{"formula": "V3Mo(0 0 1) surface", "sg": "Cmcm", "case": "film 6.4 angstroms in thickness", "xc": "vdW-DF3-opt2", "remark": "doubtful: it includes the strain energy of another functional's geometry", "surface energy σ [J/m2]": 2.87}
{"formula": "TaVO5", "sg": "P4/nmm", "case": "Ge substituting for V, 1 in 4", "xc": "r2SCAN meta-GGA", "a-axis length [Å]": 6.811, "length of lattice vector c [Å]": 3.979, "⟨d_NN⟩ (dopant site, 4-fold coordination) [Å]": 1.740, "relative change in mean atomic volume [%]": -0.204}
{"formula": "Ti3GeC(1 1 0) surface", "sg": "Cmcm", "case": "film 9.1 angstroms in thickness", "xc": "GGA-PBEsol", "DOS within ~0.2 eV of E_F [states/eV per atom]": 0.837}
{"formula": "Mg2GeSiN4", "sg": "Pmn2_1", "case": "Bi_Si defect, 1 out of 4", "xc": "HSE06 hybrid DFT", "theoretical highest occupied to lowest unoccupied eigenvalue gap [eV]": 0.982, "net μ_spin per cell [μ_B]": 1, "maximum site-projected spin moment [μ_B]": 0.253}
{"formula": "Sc2WBiO8", "sg": "Cmmm", "case": "(010) surface, 10.3 Å film", "xc": "WC", "remark": "doubtful: it includes the strain energy of another functional's geometry", "surface energy σ [J/m2]": 0.59}
{"formula": "SrTa3O6", "sg": "R3m", "case": "W_Ta defect, 1 out of 15", "xc": "OFR2", "DOS within ~0.4 eV of E_F [states/eV per atom]": 0.387}
{"formula": "V5S4", "sg": "I4/m", "case": "Na_V defect (7-fold site), 1 out of 15", "xc": "r2SCAN meta-GGA", "a-axis length [Å]": 9.006, "length of lattice vector c [Å]": 3.230, "⟨d_NN⟩ (dopant site, 7-fold coordination) [Å]": 2.570, "relative change in mean atomic volume [%]": 3.717}
{"formula": "PdAu5In2", "sg": "Pbam", "case": "neutral Au vacancy (site 3 of 3), 32-atom cell", "xc": "GGA-PBEsol", "DOS within ~0.4 eV of E_F [states/eV per atom]": 0.364}
{"formula": "Mo2Cr3Fe", "sg": "R-3m", "case": "Pb substituting for Mo, 1 in 8", "xc": "r2SCAN meta-GGA", "remark": "doubtful: the cells may be in different spin or electronic states, so their differences needn't come from the stated change", "a-axis length [Å]": 4.738, "length of lattice vector c [Å]": 12.08, "⟨d_NN⟩ (dopant site, 16-fold coordination) [Å]": 2.875, "relative change in mean atomic volume [%]": 3.646}
{"formula": "MnAl2", "sg": "Fddd", "case": "V_Mn[0] defect, 24-atom supercell", "xc": "HSE12", "DOS within ~0.4 eV of E_F [states/eV per atom]": 0.403, "electron spin polarization in an energy window around E_F [%]": -34.42, "net μ_spin per cell [μ_B]": 21.41, "maximum site-projected spin moment [μ_B]": 3.797}
{"formula": "GaAl4N2P3", "sg": "I-4m2", "case": "Pb_Al defect (site 1 of 2), 1 out of 20", "xc": "PBEsol+D3(BJ)", "net μ_spin per cell [μ_B]": 0.926, "maximum site-projected spin moment [μ_B]": 0.156}
{"formula": "Sr6AgCu", "sg": "P-31c", "xc": "r2SCAN meta-GGA", "DOS within ~0.4 eV of E_F [states/eV per atom]": 0.892}
{"formula": "Mg2SeI2", "sg": "P-3m1", "xc": "r2SCAN meta-GGA", "remark": "doubtful: it includes the strain energy of another functional's geometry", "enthalpy of formation [eV per atom]": -1.39}
{"formula": "Mg2SiTe4", "sg": "I-42m", "case": "V_Si[0] defect, pure-element reservoirs, 56-atom supercell", "xc": "r2SCAN meta-GGA", "formation enthalpy [eV]": 3.22}
{"formula": "chalcopyrite magnesium germanium arsenide", "case": "Co_Mg defect, 1 out of 8", "xc": "GW (G₀W₀@r2SCAN)", "theoretical maximum bandgap in the neighbourhood of the Fermi energy [eV]": 1.565, "theoretical highest occupied to lowest unoccupied eigenvalue gap [eV]": 1.565}
{"formula": "Ti3Ge(0 1 0) surface", "sg": "Cmcm", "case": "film 9.1 angstroms in thickness", "xc": "r2SCAN meta-GGA", "vacuum work function [eV]": 4.50}
{"formula": "WSTe(0 0 1) surface", "sg": "F-43m", "case": "film 5.1 angstroms in thickness", "xc": "HSE12s", "remark": "doubtful", "CBM depth below vacuum [eV]": 4.60}
{"formula": "WRh2Co", "case": "(100) film, about 8 Å thick ({0001} on the underlying hexagonal axes), with Mo for the outermost Co", "xc": "DFT-LDA", "net magnetization [μB/atom]": 0.00}
{"formula": "cubic perovskite barium zirconate", "case": "As_O defect, 1 out of 24", "xc": "WC", "net μ_spin per cell [μ_B]": 1, "maximum site-projected spin moment [μ_B]": 0.308}
{"formula": "TiTa5Ni2", "sg": "P-4m2", "xc": "GGA-PBEsol", "enthalpy of formation [eV per atom]": -0.13}
{"formula": "In6P4AsSb", "sg": "P3m1", "case": "Ge_As defect, 1 out of 4", "xc": "AM05", "remark": "doubtful: it includes the strain energy of another functional's geometry", "substitutional energy [eV]": 0.82}
{"formula": "ZrRh3Ge2(10-10) surface", "sg": "P6_3/mmc", "case": "film 7.3 angstroms in thickness", "xc": "r2SCAN+SOC", "remark": "doubtful: it includes the strain energy of another functional's geometry", "surface energy σ [J/m2]": 1.94}
{"formula": "β-Mn-type Mo3Al2C", "case": "Ge_C defect, 1 out of 4", "xc": "r2SCAN+D3(BJ)", "substitutional energy [eV]": 2.14}
{"formula": "SrBPO5", "sg": "P31", "xc": "r2SCANh", "theoretical maximum bandgap in the neighbourhood of the Fermi energy [eV]": 7.250, "theoretical highest occupied to lowest unoccupied eigenvalue gap [eV]": 7.250}